Simulation summary

## tetragonal ordered Ga$_{0.2}$Al$_{0.8}$Sb [I$\bar{4}$, tetragonal], temperature: 300
Boltzmann equation in r2SCAN results
mean lattice thermal conductivity in r2SCAN at 300 K: 40.0 W/(m K)
lattice thermal conductivity in its worst direction at 300 K by the Boltzmann equation in r2SCAN: 39.23 W/(m K)
ratio of the best direction's lattice thermal conductivity to the worst's at 300 K by the Boltzmann equation in r2SCAN: 1.03
mean width of the phonons, as a share of their frequency, at 300 K by the Boltzmann equation in r2SCAN: 0.34 %
share of the lattice thermal conductivity that is tunnelling between modes at 300 K by the Boltzmann equation in r2SCAN: 0.21 %

## orthorhombic Pb$_{2}$PtO$_{6}$ (lead platinum oxide) [Pnnm, orthorhombic], temperature: 300
Boltzmann equation in r2SCAN results
remark: without scattering by electrons
mean lattice thermal conductivity in r2SCAN at 300 K: 7.3 W/(m K)
lattice thermal conductivity in its worst direction at 300 K by the Boltzmann equation in r2SCAN: 6.09 W/(m K)
ratio of the best direction's lattice thermal conductivity to the worst's at 300 K by the Boltzmann equation in r2SCAN: 1.32

## InSb (indium antimonide), temperature: 300
Boltzmann equation in r2SCAN results
remark: without scattering by electrons
mean lattice thermal conductivity in r2SCAN at 300 K: 16.0 W/(m K)
lattice thermal conductivity in its worst direction at 300 K by the Boltzmann equation in r2SCAN: 16.03 W/(m K)
ratio of the best direction's lattice thermal conductivity to the worst's at 300 K by the Boltzmann equation in r2SCAN: 1.00
experiment: thermal conductivity = 0.16 W/(cm K) (300 K, lattice part, n-type)

## La3RhO6 [P21/c], temperature: 300
Boltzmann equation in r2SCAN results
mean lattice thermal conductivity in r2SCAN at 300 K: 1.98 W/(m K)
lattice thermal conductivity in its worst direction at 300 K by the Boltzmann equation in r2SCAN: 1.96 W/(m K)
ratio of the best direction's lattice thermal conductivity to the worst's at 300 K by the Boltzmann equation in r2SCAN: 1.02
mean width of the phonons, as a share of their frequency, at 300 K by the Boltzmann equation in r2SCAN: 3.58 %
share of the lattice thermal conductivity that is tunnelling between modes at 300 K by the Boltzmann equation in r2SCAN: 31.03 %

## CuMg2InSe4 [I-4], temperature: 300
Boltzmann equation in r2SCAN results
mean lattice thermal conductivity in r2SCAN at 300 K: 5.6 W/(m K)
lattice thermal conductivity in its worst direction at 300 K by the Boltzmann equation in r2SCAN: 5.59 W/(m K)
ratio of the best direction's lattice thermal conductivity to the worst's at 300 K by the Boltzmann equation in r2SCAN: 1.03
mean width of the phonons, as a share of their frequency, at 300 K by the Boltzmann equation in r2SCAN: 1.53 %
share of the lattice thermal conductivity that is tunnelling between modes at 300 K by the Boltzmann equation in r2SCAN: 1.60 %

## In3GaP4 [I-42m], temperature: 300
Boltzmann equation in r2SCAN results
mean lattice thermal conductivity in r2SCAN at 300 K: 42.18 W/(m K)
lattice thermal conductivity in its worst direction at 300 K by the Boltzmann equation in r2SCAN: 40.55 W/(m K)
ratio of the best direction's lattice thermal conductivity to the worst's at 300 K by the Boltzmann equation in r2SCAN: 1.06
mean width of the phonons, as a share of their frequency, in r2SCAN at 300 K: 0.3 %
share of the lattice thermal conductivity that is tunnelling between modes at 300 K by the Boltzmann equation in r2SCAN: 0.12 %

## trigonal Fe$_{2}$Al$_{4}$O$_{9}$ (iron aluminum oxide) [P$\bar{3}$c1, trigonal], temperature: 300
Boltzmann equation in r2SCAN results
remark: without scattering by spins
mean lattice thermal conductivity in r2SCAN at 300 K: 13.73 W/(m K)
lattice thermal conductivity in its worst direction at 300 K by the Boltzmann equation in r2SCAN: 13.15 W/(m K)
ratio of the best direction's lattice thermal conductivity to the worst's at 300 K by the Boltzmann equation in r2SCAN: 1.13

## orthorhombic ZnBeO$_{2}$ (zinc beryllium oxide) [Pna2$_{1}$, orthorhombic], temperature: 300
Boltzmann equation in r2SCAN results
mean lattice thermal conductivity in r2SCAN at 300 K: 22.98 W/(m K)
lattice thermal conductivity in its worst direction at 300 K by the Boltzmann equation in r2SCAN: 20.71 W/(m K)
ratio of the best direction's lattice thermal conductivity to the worst's at 300 K by the Boltzmann equation in r2SCAN: 1.17
mean width of the phonons, as a share of their frequency, at 300 K by the Boltzmann equation in r2SCAN: 0.91 %
share of the lattice thermal conductivity that is tunnelling between modes at 300 K by the Boltzmann equation in r2SCAN: 1.62 %

## rhombohedral Ca$_{4}$ZnO$_{5}$ (calcium zinc oxide) [R$\bar{3}$m, rhombohedral], temperature: 300
Boltzmann equation in r2SCAN results
mean lattice thermal conductivity in r2SCAN at 300 K: 2.8 W/(m K)
lattice thermal conductivity in its worst direction at 300 K by the Boltzmann equation in r2SCAN: 1.47 W/(m K)
ratio of the best direction's lattice thermal conductivity to the worst's at 300 K by the Boltzmann equation in r2SCAN: 2.40
mean width of the phonons, as a share of their frequency, at 300 K by the Boltzmann equation in r2SCAN: 6.70 %
share of the lattice thermal conductivity that is tunnelling between modes at 300 K by the Boltzmann equation in r2SCAN: 21.00 %

## K2Zn3SiAs4 [Ibam], temperature: 300
Boltzmann equation in r2SCAN results
mean lattice thermal conductivity in r2SCAN at 300 K: 1.55 W/(m K)
lattice thermal conductivity in its worst direction at 300 K by the Boltzmann equation in r2SCAN: 0.66 W/(m K)
ratio of the best direction's lattice thermal conductivity to the worst's at 300 K by the Boltzmann equation in r2SCAN: 3.01
mean width of the phonons, as a share of their frequency, in r2SCAN at 300 K: 3.2 %
share of the lattice thermal conductivity that is tunnelling between modes at 300 K by the Boltzmann equation in r2SCAN: 15.63 %

## trigonal Mg$_{3}$Se$_{2}$S [P$\bar{3}$m1, trigonal], temperature: 300
Boltzmann equation in r2SCAN results
mean lattice thermal conductivity in r2SCAN at 300 K: 4.88 W/(m K)
lattice thermal conductivity in its worst direction at 300 K by the Boltzmann equation in r2SCAN: 4.66 W/(m K)
ratio of the best direction's lattice thermal conductivity to the worst's at 300 K by the Boltzmann equation in r2SCAN: 1.07
mean width of the phonons, as a share of their frequency, at 300 K by the Boltzmann equation in r2SCAN: 2.56 %
share of the lattice thermal conductivity that is tunnelling between modes at 300 K by the Boltzmann equation in r2SCAN: 5.06 %

## orthorhombic Mg$_{2}$HgSe$_{3}$ (magnesium mercury selenide) [Cmc2$_{1}$, orthorhombic], temperature: 300
Boltzmann equation in r2SCAN results
mean lattice thermal conductivity in r2SCAN at 300 K: 1.47 W/(m K)
lattice thermal conductivity in its worst direction at 300 K by the Boltzmann equation in r2SCAN: 1.28 W/(m K)
ratio of the best direction's lattice thermal conductivity to the worst's at 300 K by the Boltzmann equation in r2SCAN: 1.43
mean width of the phonons, as a share of their frequency, at 300 K by the Boltzmann equation in r2SCAN: 2.63 %
share of the lattice thermal conductivity that is tunnelling between modes at 300 K by the Boltzmann equation in r2SCAN: 7.60 %

## orthorhombic AgSbTe [Pnma, orthorhombic], temperature: 300
Boltzmann equation in r2SCAN results
remark: without scattering by electrons
mean lattice thermal conductivity in r2SCAN at 300 K: 1.4 W/(m K)
lattice thermal conductivity in its worst direction at 300 K by the Boltzmann equation in r2SCAN: 1.20 W/(m K)
ratio of the best direction's lattice thermal conductivity to the worst's at 300 K by the Boltzmann equation in r2SCAN: 1.48

## beta-Si$_{3}$N$_{4}$, temperature: 300
Boltzmann equation in r2SCAN results
mean lattice thermal conductivity in r2SCAN at 300 K: 194.2 W/(m K)
lattice thermal conductivity in its worst direction at 300 K by the Boltzmann equation in r2SCAN: 133.00 W/(m K)
ratio of the best direction's lattice thermal conductivity to the worst's at 300 K by the Boltzmann equation in r2SCAN: 2.38
mean width of the phonons, as a share of their frequency, at 300 K by the Boltzmann equation in r2SCAN: 0.18 %
share of the lattice thermal conductivity that is tunnelling between modes at 300 K by the Boltzmann equation in r2SCAN: 0.10 %
experiment: thermal conductivity = 30 W/(m K) (ceramic, hot-pressed, average of commercial grades)

## CuAu-ordered CuInS2 [P-4m2], temperature: 300
Boltzmann equation in r2SCAN results
mean lattice thermal conductivity in r2SCAN at 300 K: 9.58 W/(m K)
lattice thermal conductivity in its worst direction at 300 K by the Boltzmann equation in r2SCAN: 8.62 W/(m K)
ratio of the best direction's lattice thermal conductivity to the worst's at 300 K by the Boltzmann equation in r2SCAN: 1.17
mean width of the phonons, as a share of their frequency, at 300 K by the Boltzmann equation in r2SCAN: 1.79 %
share of the lattice thermal conductivity that is tunnelling between modes at 300 K by the Boltzmann equation in r2SCAN: 0.67 %
experiment: CuInS2 (chalcopyrite, I-42d): thermal conductivity = 0.037 W/(cm K)

## rhombohedral Y$_{2}$CTe [R$\bar{3}$m, rhombohedral], temperature: 300
Boltzmann equation in r2SCAN results
remark: without scattering by electrons; metallic, and in good metals electrons carry most of the heat; the lattice part leaves out scattering by electrons, so may be too high
mean lattice thermal conductivity in r2SCAN at 300 K: 6.05 W/(m K)
lattice thermal conductivity in its worst direction at 300 K by the Boltzmann equation in r2SCAN: 5.39 W/(m K)
ratio of the best direction's lattice thermal conductivity to the worst's at 300 K by the Boltzmann equation in r2SCAN: 1.37

## hexagonal Y2O2S [P-3m1], temperature: 300
Boltzmann equation in r2SCAN results
mean lattice thermal conductivity in r2SCAN at 300 K: 15.85 W/(m K)
lattice thermal conductivity in its worst direction at 300 K by the Boltzmann equation in r2SCAN: 12.54 W/(m K)
ratio of the best direction's lattice thermal conductivity to the worst's at 300 K by the Boltzmann equation in r2SCAN: 1.39
mean width of the phonons, as a share of their frequency, in r2SCAN at 300 K: 1.1 %
share of the lattice thermal conductivity that is tunnelling between modes at 300 K by the Boltzmann equation in r2SCAN: 0.78 %

## tetragonal ordered Mg$_{0.5}$Hg$_{0.5}$Se [I$\bar{4}$2d, tetragonal], temperature: 300
Boltzmann equation in r2SCAN results
mean lattice thermal conductivity in r2SCAN at 300 K: 0.747 W/(m K)
lattice thermal conductivity in its worst direction at 300 K by the Boltzmann equation in r2SCAN: 0.71 W/(m K)
ratio of the best direction's lattice thermal conductivity to the worst's at 300 K by the Boltzmann equation in r2SCAN: 1.17
mean width of the phonons, as a share of their frequency, at 300 K by the Boltzmann equation in r2SCAN: 5.36 %
share of the lattice thermal conductivity that is tunnelling between modes at 300 K by the Boltzmann equation in r2SCAN: 14.86 %

## trigonal Sc$_{2}$UO$_{6}$ (scandium uranium oxide) [P321, trigonal], temperature: 300
Boltzmann equation in r2SCAN results
mean lattice thermal conductivity in r2SCAN at 300 K: 3.66 W/(m K)
lattice thermal conductivity in its worst direction at 300 K by the Boltzmann equation in r2SCAN: 3.57 W/(m K)
ratio of the best direction's lattice thermal conductivity to the worst's at 300 K by the Boltzmann equation in r2SCAN: 1.08
mean width of the phonons, as a share of their frequency, at 300 K by the Boltzmann equation in r2SCAN: 2.31 %
share of the lattice thermal conductivity that is tunnelling between modes at 300 K by the Boltzmann equation in r2SCAN: 16.42 %

## InAl2N3 [P63mc], temperature: 300
Boltzmann equation in r2SCAN results
mean lattice thermal conductivity in r2SCAN at 300 K: 93.3 W/(m K)
lattice thermal conductivity in its worst direction at 300 K by the Boltzmann equation in r2SCAN: 50.05 W/(m K)
ratio of the best direction's lattice thermal conductivity to the worst's at 300 K by the Boltzmann equation in r2SCAN: 2.30
mean width of the phonons, as a share of their frequency, at 300 K by the Boltzmann equation in r2SCAN: 0.30 %
share of the lattice thermal conductivity that is tunnelling between modes at 300 K by the Boltzmann equation in r2SCAN: 0.00 %